Calculated properties

## rhombohedral LuAlB2O6 [R-3]
HSE results
calculated E_gap: 7.76 eV

## orthorhombic ZrCoGe [Pnma]
HISS results
calculated E_gap: 0.00 eV

## orthorhombic Al4CO4 (aluminum tetraoxycarbide) [Cmc2_1], biaxially strained by -1% in the (001) plane
LAK results
calculated E_gap: 4.46 eV

## monoclinic AgZnBi [C2/m], biaxially strained by -1.2% in the (010) plane
HISS results
calculated E_gap: 0.00 eV